Simulation summary

Calculations on the gas-phase ligand exchange TiCpCl3 + Al(CH3)3 → Ti(CH3)Cl3 + Al(CH3)2Cp with ωB97X-D3(BJ) yield a d(Ti–C) of the new bond in the first product of 2.01 Å, a Ti–C Mayer bond order in the first product (new bond) of 1.20, a charge on Ti in the first product from Hirshfeld population analysis of 0.45 e, a r(Al–C) for the bond formed in the second product of 2.26 Å, a MBO of the newly formed Al–C bond in product 2 of 1.88 and a Hirshfeld charge on Al in the second product of 0.50 e. Calculations on an In atom (neighbours O at 2.05, 2.09, 2.13, 2.18, 2.30 and 2.36 Å; nearest metal Ga at 2.99 Å; 2.71 Å from the defect) at an O vacancy with one H 3.1 Å away (charge 0; as a hydroxyl; the missing O was bonded to 1 In and 2 Ga; the metals nearest to the vacant site are Ga at 1.5 Å, Ga at 1.5 Å, Ga at 3.0 Å, In at 3.0 Å and In at 3.4 Å) in amorphous InGaO_x (In/Ga = 1/5) with HSE06 on r2SCAN geometries (remark: not checked against measurements; a learned potential made the glass; this method's Ga and In couplings were 30 to 70% too small in two measured radicals; the isotropic part lacks core polarization; this form is never the stable one in HSE06) yield an isotropic part of the ¹¹⁵In hyperfine tensor of 44.2 MHz, a principal ¹¹⁵In hyperfine coupling constant of least magnitude of 42.7 MHz, a principal hyperfine parameter Aii of ¹¹⁵In (second largest in magnitude) of 43.1 MHz and a principal ¹¹⁵In hyperfine coupling constant of greatest magnitude of 46.8 MHz. With r2SCAN on r2SCAN+rVV10 geometries, we obtain for a surface Co atom (bonded to 7 Si, and to Hf of the adsorbate; 0.5 Å below the adsorbate-free surface's top heavy atom) beside intact adsorbed HfI4 on clean CoSi₂(111) surface with Si–Co–Si trilayer termination (coverage 0.91 × 10¹⁴ cm⁻²) (remark: at best metastable, as a reacted form is lower) a Bader atomic charge q(Co) in the electronic ground state of -1.23 e and a QTAIM charge of Co in the presence of the core hole, including the hole's charge of -0.91 e. Calculations on an O atom (bonded to 2 Ga and 1 Zn; 3.89 Å from the defect) at an O vacancy (charge +2; the missing O was bonded to 2 Ga and 1 Zn; nearest metals Zn at 2.6 Å, Zn at 3.0 Å, Ga at 3.1 Å, Ga at 3.2 Å and Ga at 3.6 Å) in amorphous GaZnO_x (Ga/Zn = 2/1) with DFT (r2SCAN) (remark: not checked against measurements; a learned potential made the glass; without the cell's charged background, about 0.2 eV higher per unit of positive charge; with the core hole its sign may differ) yield an O 1s binding energy shift in the initial-state approximation, relative to the O mean in the pristine film of 0.19 eV and an O 1s binding energy shift in the initial-state approximation, relative to the same atom without the defect of -0.06 eV. Calculations on the bond-breaking step N₂O* → N₂* + O* on chlorine-precovered rhodium (111), 6.0 Cl nm⁻² (slab cell with a surface area of 1.01 nm²) with rev-vdW-DF2 (remark: not checked against measurements) yield a surface reaction energy ΔE, each adsorbate in its own cell of -2.02 eV. Calculations on interstitial Si near the interface of SiO2 on Si(001) (model 3) (2.3 Å into the amorphous SiO2 from interface 1, bonded to 2 O + 2 Si at charge +2, bonded to 3 Si at charge -2, Fermi level at the VBM of Si, against Si) with hybrid DFT (HSE06) (remark: one site in one model; includes a wider rearrangement of the stack; the defect moves or rebonds away from this site; not converged with the cell's size; not checked against measurements) yield a formation energy of the defect with charge q = 0 of 0.25 eV. With rev-vdW-DF2 with HSE06 band edges, we obtain for Ti-site Cd in tetragonal perovskite O₃PbTi (using elemental reference phases for the atomic chemical potentials) (remark: not checked against measurements) a formation energy ΔEf with the Fermi level at the center of the bandgap of 6.33 eV and a most stable charge state with the Fermi level at midgap of -2 e. With r2SCAN+rVV10, we obtain for the band of the bend of OH bonded to La and Si (one mode per cell) at the reacting site after the step La-O-H* + Hf(NMe2)4 → La-O-Hf(NMe2)3* + HNMe2 (earlier: LaCp3 binds at O-H and loses Cp as CpH, then H2O replaces the grafted group's Cp with OH, releasing CpH (twice)) on α-cristobalite SiO2(101) with 4.9 single silanols per nm² (1.6 nm² cell) (remark: other bonds also changed, which the equation doesn't show; the product may have lower forms) a participation of the named motion in the band of 65 %. With DFT (r2SCAN), we obtain for SiGeSeTe in SnS-type monolayer form, Si and Se up, Ge and Te down (structural relaxation initialized in a polar state) (remark: not checked against measurements; the polarization's branch is taken from another method; another form is lower than the polar one) an in-plane electric polarisation (P_2D) of 537 pC/m and a mean effective charge of a metal cation over its polar off-centre shift of 4.6 e. With HSE06 on r2SCAN geometries, we obtain for an O atom (neighbours Ga at 1.96 Å (which has 3 O), In at 2.15 Å (4 O), In at 2.23 Å (5 O), In at 2.35 Å (6 O); 2.56 Å from the defect) at an O vacancy with one H 2.4 Å away (charge 0; as H on metal; the missing O was bonded to 3 In and 1 Ga; the metals nearest to the vacant site are Ga at 1.6 Å, In at 2.3 Å, In at 2.5 Å, In at 3.6 Å and Ga at 3.8 Å) in amorphous In-Ga-Zn-O (In:Ga:Zn = 3:1:1) (remark: not checked against measurements; a learned potential made the glass; it may ionize in a larger cell; this form is never the stable one in HSE06) an oxygen-17 isotropic hyperfine coupling (HFC) of -131 MHz, a smallest-magnitude principal value of the ¹⁷O hyperfine tensor of -119 MHz, a ¹⁷O hyperfine principal value (intermediate in magnitude) of -119 MHz and a largest-magnitude ¹⁷O A-tensor principal component of -155 MHz. Calculations on the dissociation of Ni(CH₂CHCH₂)₂* into Ni(CH₂CHCH₂)* and CH₂CHCH₂* on the Si-terminated NiSi₂(111) slab precovered by CH₂CHCH₂ at 5.2 per nm² (slab cell with a surface area of 1.15 nm²) with rev-vdW-DF2 (remark: this method missed its lab check on clean surfaces' barriers; the surface itself rearranges; it may split as it lands; the layer has a lower arrangement that the search missed; the layer rearranges into a higher form than its reference, and a lower one may exist; the search may have missed a lower arrangement of the layer) yield an activation energy from the adsorbed reactant of 0.78 eV. With r2SCAN+rVV10, we obtain for tetragonal (P4mm) PbZr₀.₅Ti₀.₅O₃(001) sandwiched between short-circuited Cr(001) electrodes (16 cation planes thick, ending in (Zr,Ti)O2 below and PbO above, ordered alloy, bcc Cr strained to fit the film, abrupt single-domain model, polarized toward the top interface, at the interface that the polarization points toward) (remark: not checked against measurements) a number of contacts per unit area between film O and electrode Cr atoms of 6.3 per nm², a shortest O(film)–Cr(electrode) distance of 1.97 Å, a mean separation of film O and electrode Cr atoms in contact across the interface of 2.06 Å, a number of contacts per unit area between film Pb and electrode Cr atoms of 18.9 per nm², a shortest Pb(film)–Cr(electrode) distance of 2.57 Å and a mean separation of film Pb and electrode Cr atoms in contact across the interface of 3.01 Å. Calculations on O-site F complexed with O-site F in rutile O₂Ti (charge +1, spin 1/2, about C1 symmetry, nucleus: O with 3 Ti at 1.86 to 2.02 Å, 2.02 Å from the atom with the most spin) with hybrid DFT (HSE06) (remark: this charge is never the stable one) yield a smallest-magnitude principal value of the ¹⁷O hyperfine tensor of 0.80 MHz, an intermediate-magnitude principal value of the ¹⁷O hyperfine tensor of 8.08 MHz, a ¹⁷O principal hyperfine coupling constant (largest in magnitude) of 9.73 MHz and a core spin-polarisation contribution to A_iso(¹⁷O) of -1.22 MHz. With HSE06 ΔSCF, we obtain for a Hf atom (bonded to 8 O at 2.04 to 2.34 Å; 3.2 Å from the defect's centre; 2.0 Å into the amorphous HfO2 from the interface) at interstitial O (charge 0; 3.4 Å into the amorphous HfO2 from the interface) in a stack of amorphous HfO₂ film on amorphous SiO₂ (remark: atoms' shifts narrowly missed their lab check; one small model of the interface; the frozen core made Hf's shifts 21% too large in test molecules) a defect-induced shift in the Hf 4f binding energy of the same atom of -0.10 eV. With HSE06 ΔSCF on r2SCAN+rVV10 geometries, we obtain for a Hf atom (bonded to 4 Cl, and to 2 O of the surface) of intact adsorbed HfCl4 on HfO₂(001) (monoclinic, clean surface) (coverage 0.95 × 10¹⁴ cm⁻²) (remark: not checked against measurements; the surface is metastable, as it has a lower form; partly dissociated, with a bond stretched by over 18%; a bond of the surface opens; less sure for a transition metal in a compound) a Hf 4f7/2 XPS peak shift in binding energy, referenced to Hf with 4 bonded Cl neighbours in HfCl₄ vapour of -1.86 eV. With RPBE on rescaled PBEsol geometries, we obtain for a free-standing 0.68 nm thick (111) film of Pt (Fm-3m) (3 atomic layers, with 7.5 H atoms/nm² adsorbed in an ordered layer on the top face, 300 K, current along [10-1]) (remark: not checked against measurements) a ballistic conductance normalised to width of 12.6 G₀/nm, a ballistic conductance per unit cross-sectional area of 1.41 ×10¹⁵ S/m², a ballistic G/A as a fraction of the bulk value of 0.703, a ratio of electrical conductivity to that of the bulk for a common constant relaxation time of 0.528 and a G_bal/G_bal,clean along the same crystal direction of 0.781. Calculations on a N3≡Ga• dangling bond near the SiO₂/Al₀.₂₅Ga₀.₇₅N polar-face interfaces (0.6 Å into the Al0.25Ga0.75N from interface 1, the metal face, (0001), of Al0.25Ga0.75N against SiO2, total charge 0, reaction: among the atoms of Ga-H + HCl, a step that breaks Ga-O, Ga-H and Cl-H and forms Al-Cl and H-H) with RPBE (remark: one path at one site in one model; a more direct path may be much lower; an end point may not be fully relaxed; may include a change elsewhere in the stack; the climb out of an intermediate well exceeds this barrier; more than one step, with one saddle converged; not checked against measurements) yield a forward reaction barrier of 0.10 eV. Calculations on HCl dissociation (HCl* → Cl* + H*) on Al₃Ti(110), Al terminated, at a Cl precoverage of 11.4 per nm² (slab cell with a surface area of 1.4 nm²) with r2SCAN+rVV10//rev-vdW-DF2 (remark: the same calculation in rev-vdW-DF2 missed its lab check on clean surfaces' barriers; the surface itself rearranges; the layer rearranges into a lower form than its reference; an adsorbed state may be short-lived; the layer has a lower arrangement that the search missed; counts from the reactant's rearranged layer; the top may be too high, as its layer is in a higher form than the reactant's; may include a further rebuilding of the surface) yield an activation energy from the adsorbed reactant of 0.60 eV and an activation barrier for the back reaction starting from separately adsorbed products of 1.45 eV. With HSE06 on r2SCAN+rVV10 geometries, we obtain for PbGeSSe in SnS-type monolayer form, Ge and S up, Pb and Se down (structural relaxation initialized in a polar state) (remark: not checked against measurements; another form is lower than the polar one) an in-plane electric polarisation (P_2D) of 350 pC/m, a change in electrostatic potential from the vacuum below to the vacuum above of -1.199 V and a mean effective charge of a metal cation over its polar off-centre shift of 4.1 e. With ωB97M-V/C-PCM//B3LYP-D4, we obtain for the cleavage of the Ge–Ge bond in the Ge cluster model Ge(GeH₃)(OH)₂-GeH₃ by aqueous OH⁻ (with 4 extra explicit water molecules and 1 M etchant, via an associative route) (remark: this method missed its lab check) a ΔGRC relative to isolated reactants (T = 25 °C) of -0.9 kJ mol⁻¹, a ΔG at 25 °C from the separated reactants to the first transition state (Ge–O bond formation with hydrogen transfer) of 26.0 kJ mol⁻¹, a Gibbs free energy of the first intermediate (adduct) relative to the separated reactants at 25 °C of 12.5 kJ mol⁻¹, a ΔG(TS2, Ge–Ge cleavage) vs. separated reactants at 25 °C of 39.5 kJ mol⁻¹, a relative free energy of the bond-cleaved second intermediate bearing a new group on its center (25 °C, sum of isolated reactants set to zero) of 36.1 kJ mol⁻¹ and a ΔG(separated reactants → H-transfer TS3) at 25 °C of 53.6 kJ mol⁻¹. Calculations on an O atom (bonded to 3 In and 1 Zn; 2.33 Å from the defect) at an O vacancy holding one H (charge -1; as H on metal; the missing O was bonded to 3 In; nearest metals In at 1.7 Å, In at 1.8 Å, In at 2.2 Å, Zn at 3.1 Å and In at 3.2 Å) in glassy InGaZnO₄ with LAK on r2SCAN geometries (remark: such values missed their lab check; a learned potential made the glass; it may ionize in a larger cell; metals trap two of the electrons, and in HSE06 such forms are almost never as stable as charge +1) yield a ¹⁷O C_Q of -2.30 MHz. Calculations on TaBr₅* dissociation into TaBr₄* and Br* on Si-terminated TaSi₂(101̄2) with 13.8 preadsorbed H atoms per nm² (slab cell with a surface area of 1.53 nm²) with harmonic transition-state theory on RPBE//rev-vdW-DF2 (remark: any barrier to entering the layer is left out; may be too fast, as any rise to the separated fragments isn't counted) yield a log10 of the reactive sticking coefficient at 300 °C, neglecting site blocking by the layer of -13.3. Calculations on Si-site Al complexed with Si-site Al in N₂OSi₂ (Cmc2₁) (charge +1, spin 3/2, about C1 symmetry, nucleus: Al with 1 O at 1.68 Å and 3 N at 1.80 to 1.90 Å, part of the defect, 1.86 Å from the atom with the most spin) with hybrid DFT (HSE06) (remark: the sign means little, as η is near 1) yield a quadrupole coupling constant CQ(²⁷Al) of -10.6 MHz and a η_EFG of 0.95. Calculations on solid La(C12H19N2)3 (C12H19N2 has SMILES CC(C)N=C(C#CC1CC1)[N-]C(C)C) (molecular crystal, P1̄, Z = 2 per primitive cell, hypothetical packing taken from the Ho analogue, ordered model of a disordered structure) with rev-vdW-DF2 (remark: this method missed its lab check on differences between like compounds; this functional's sublimation energies depend on the pseudopotentials) yield a sublimation energy excluding zero-point and thermal contributions of 201.6 kJ mol⁻¹, a sublimation enthalpy at 298 K from the static energy with a −2RT correction of 196.7 kJ mol⁻¹, a cohesive energy of the crystal relative to unrelaxed molecules of 221.5 kJ mol⁻¹ and a monomer relaxation energy E(optimized) − E(crystal geometry) of -19.9 kJ mol⁻¹.